Computed values

formula & system & theory & remark & reaction energy for chemisorption from the gas, with reaction at the surface (negative = exothermic) [eV] \\
\hline
MeOH adsorbed on bare tetragonal SrTiO3(001), SrO-ended & coverage 0.83 per nm², reacted: split into CH3O (on Sr) and H (on O), 1 O-H bond opened & RPBE-D3//r2SCAN+rVV10 & not checked against measurements; the real surface's reconstruction is left out & -1.44 \\
GeH$_4$ adsorbed on fluorinated rutile TiO$_2$(110) with 5.2 terminal and 5.2 bridging F per nm² & coverage 0.87 per nm², reacted: split into GeH2F2 (with F2 from the surface, unbound) and H2 (unbound), 2 Ge-H bonds opened and 1 H-H bond formed & r2SCAN+rVV10 & not checked against measurements; electrons probably enter the slab's conduction band, so it's sensitive to the cell and method; depends on the slab's thickness; the surface is metastable, as it has a lower form; other products may be lower & -1.01 \\
GeH$_4$ adsorbate on a clean GaN(10$\bar{1}$0) substrate & coverage 1.01 per nm², reacted: split into GeH3 (on N) and H (on Ga), 1 Ge-H bond opened & ωB97M-V//r2SCAN+rVV10 & not checked against measurements; other products may be lower & -2.08 \\
Zr(NMe2)4 adsorbed on fluorinated rutile SnO2(110), with 4.7 terminal F and 4.7 bridging F per nm² & coverage 0.78 per nm², reacted: its Zr on 2 F, rearranged, and in the adsorbate 1 N-N bond formed & RPBE-D3//r2SCAN+rVV10 & not checked against measurements; electrons probably enter the slab's conduction band, so it's sensitive to the cell and method; depends on the slab's thickness; other products may be lower & -3.68 \\
TaCl$_5$/TiN(111) (Ti-terminated, clean) & coverage 1.08 per nm², reacted: split into TaCl3 (on Ti) and 2 × Cl (on Ti), 2 Ta-Cl bonds opened & rev-vdW-DF2 & the same calculation in r2SCAN+rVV10 missed its lab check; other products may be lower & -7.81 \\
ClF$_3$ on bare beta-Si$_3$N$_4$(0001) & coverage 0.67 per nm², reacted: split into Cl (on N) and 3 × F (on Si), 3 Cl-F bonds opened & HSE06-D3//r2SCAN+rVV10 & not checked against measurements; its spin isn't that in which it was relaxed; the surface is metastable, as it has a lower form & -12.63 \\